First-principles data

hafnium titanium nitride HfTi2N3 (I4/mmm, tetragonal), point defect Zr_Hf, 1 out of 5 by PBEsol -> density of states within about 0.4 eV of the Fermi energy 0.383 states/eV per atom
Al (I4/mmm, tetragonal) by LDA -> density of states within about 0.4 eV of the Fermi energy 0.398 states/eV per atom
Fe7Mo6 mu phase by PBEsol -> density of states within about 0.4 eV of the Fermi energy 1.212 states/eV per atom, electron spin polarization in an energy window around E_F -5.46 %, highest spin magnetic moment among all atomic sites 0.760 Bohr magnetons
ordered K0.25Na0.75 (Fm-3m, cubic) by PW91 -> density of states within about 0.4 eV of the Fermi energy 0.536 states/eV per atom
Ti2HfCN2 (Immm, orthorhombic) by PBEsol -> density of states within about 0.4 eV of the Fermi energy 0.326 states/eV per atom
HfCoNiSi2 (I-4m2), neutral Si-on-Ni antisite, 25-atom cell by PBE -> density of states within about 0.4 eV of the Fermi energy 0.564 states/eV per atom, electron spin polarization in an energy window around E_F -5.41 %, net magnetic moment of the simulation cell (spin only) 2.172 Bohr magnetons, highest spin magnetic moment among all atomic sites 0.564 Bohr magnetons
SnSi4C3Ge2 (Cm), Al substituting for Si (site 4 of 4), 1 in 12 by GFN1-xTB (tight binding) -> density of states within about 0.4 eV of the Fermi energy 0.139 states/eV per atom
tungsten molybdenum carbide W5Mo2C7 (Cm, monoclinic), point defect H_i (q = 0), supercell of 42 atoms by r²SCAN -> density of states within about 0.4 eV of the Fermi energy 0.136 states/eV per atom